Simulation summary

[AFQMC on the volume (with the RPA's size correction)] Zn4O2NF (I-4): AFQMC equilibrium volume = 12.54 Å3/atom, auxiliary-field quantum Monte Carlo correction to the volume = 1.0 %, bulk modulus K calculated with AFQMC = 126 GPa
[r²SCAN] LiSi2N3 (Imm2), (112)-oriented surface (remark: may be polar): E_surf = 2.54 J/m2
[r²SCAN] RhFe3La2Ge4 (P-4m2): V/N = 18.5 Å3/atom
[GGA-PBEsol] La2Rh3Ge (R-3m), (11-23) surface: electron work function = 3.31 eV
[r2SCAN+rVV10] Au2O3Se3S (P1): crystallographic density Dx = 6.75 g/cm³, energy above the convex hull of competing phases = -16 meV per atom, E_coh = 3.61 eV atom⁻¹
[r2SCAN+rVV10] SnCu2O5 (C2/c): formation energy = -1.01 eV atom⁻¹
[r2SCAN+rVV10] ZrO7N2 (P2_1/c): V/N = 12.3 Å3/atom
[r2SCAN+rVV10] Cu3Ti3Sb4 (P4/mmm): calculated band-gap energy = 0.00 eV
[r²SCAN] Mn3CrTiZr (P6_3mc), (11-21)-oriented surface: E_surf = 2.01 J/m2
[r²SCAN] BaSiBi2 (P2_1): net magnetic moment μ = 0.00 μB per atom
[r2SCAN+U] SnMnLaO5 (Pc): net magnetic moment μ = 0.50 μB per atom
[r2SCAN+U] ScFeCaO4 (P4/nmm): calculated smallest direct gap = 2.30 eV